Computed values

Formula	Symmetry	Case	Method	Remark	Result
NH2/NH-terminated a-Si3N4 (4.3 NH2 nm⁻², 4.3 NH nm⁻²)	-	etch step (*N)2(*NH)Si(OH) + H2O(g) → (*N)(*NH)Si(OH)2 + *NH (H2O breaking the Si-N back bond (to *N), with a neighbouring group of the surface as the proton's relay), at the Si that starts bonded to O at 1.64, N at 1.71, N at 1.79 and N at 1.86 Å, whose 1.86 Å bond breaks, 1.16 nm² cell	HSE06-D3(BJ)//r2SCAN+rVV10	not checked against measurements; its edge-sharing tetrahedra may be unusually reactive; one patch of a glass that a learned potential made; one site of one small amorphous model; the surface is metastable, as it has a lower form	reaction energy (from the separated reactants to the product) -1.85 eV
amorphous indium gallium zinc oxide with an atomic ratio of In:Ga:Zn = 3:2:1	-	Zn atom (bonded to 5 O; to 4 O without the defect; 2.27 Å from the defect) at interstitial H (charge +1; as a hydroxyl; nearest metals Zn at 2.3 Å, Ga at 2.4 Å, In at 2.6 Å, Ga at 3.0 Å and In at 3.0 Å)	HSE06 on r2SCAN geometries	such values missed their lab check; a learned potential made the glass	quadrupole coupling C_Q of ⁶⁷Zn -12.0 MHz
the reaction HCOOH* → COOH* + H* on Mo(110) precovered with 5.3 I per nm²	-	1.12 nm² cell	harmonic transition-state theory on optB88-vdW//rev-vdW-DF2	the same calculation in rev-vdW-DF2 missed its lab check on clean surfaces' barriers; the barrier may be too high, as the path starts above the reactants' lowest state; the layer rearranges into a higher form than its reference, and a lower one may exist; any barrier to entering the layer is left out	log10 of the reaction probability per collision from the gas (300 °C, if the layer doesn't block it) -0.6
tantalum mononitride	P-62m	Hf substitutional on Ta (Hf_Ta), the lowest of the inequivalent sites, rich limits set by the pure elements or spontaneous vacancies, ignoring other compounds	RPBE on r2SCAN geometries	not checked against measurements; may not be converged with the cell's size	solution energy (Ta-rich, Hf from bulk Hf) -1.36 eV; solution energy (N-rich, Hf from bulk Hf) -3.33 eV